Q: What does MACE-MPA-0 (machine-learned potential) give for ScGaAl2N4 (space group P3m1)?
A: The shear modulus (Hill average) is 71.96 GPa, the Young's modulus (Hill average) is 188.0 GPa, the elastic constant C11 is 296.9 GPa, the elastic constant C12 is 109.0 GPa, the elastic constant C13 is 94.53 GPa and the elastic constant C33 is 270.7 GPa.